Calculated properties

Task: estimate the PBEsol result for PbCd3S4 (Cm, #8) (under biaxial strain of +3% in the (100) plane).
Answer: strain energy 9.626 meV atom⁻¹ and mean in-plane normal stress in the tension-positive convention 1.877 GPa

Q: What does rev-vdW-DF2 give for TeS2 (R-3m, #166) (ε_[11-20] = +1.2%, uniaxial)?
A: The strain energy is 0.839 meV atom⁻¹ and the σ_uniaxial (tensile > 0) is 0.912 GPa.

Q: What does r²SCAN+SOC give for CaZrGeO5 (C2/c, #15) (under biaxial strain of -0.8% in the (001) plane)?
A: The strain energy is 1.150 meV atom⁻¹ and the mean in-plane normal stress in the tension-positive convention is -1.736 GPa.

Task: estimate the SevenNet-l3i5+D3(BJ) (machine-learned potential) result for SnSTe (I212121) (-3% uniaxial strain along [100]) (remark: doubtful: it relaxed to a cell whose proportions differ from the given one's by over 8%).
Answer: strain energy 1.487 meV atom⁻¹ and σ_uniaxial (tensile > 0) -0.449 GPa

Task: estimate the PET-MAD-S 1.6 (machine-learned potential) result for L12 TiAl3 (under biaxial strain of +1% in the (001) plane).
Answer: strain energy 1.548 meV atom⁻¹ and mean in-plane normal stress in the tension-positive convention 1.662 GPa

Task: estimate the PBEsol result for Cd4ZnS4Se (R3m) (+3.6% biaxial strain in the (0001) plane).
Answer: strain energy 19.64 meV atom⁻¹ and mean in-plane normal stress in the tension-positive convention 3.516 GPa

Task: estimate the rVV10 result for AlSCl (P3m1) (+0.5% uniaxial strain along [1-100]).
Answer: strain energy 0.145 meV atom⁻¹ and σ_uniaxial (tensile > 0) 0.393 GPa

Task: estimate the PET-MAD-S 1.6 (machine-learned potential) result for LaCO3F (P-62m, #189) (+1.2% shear, axes [0001] and [11-20]).
Answer: strain energy 0.168 meV atom⁻¹ and τ_shear 0.405 GPa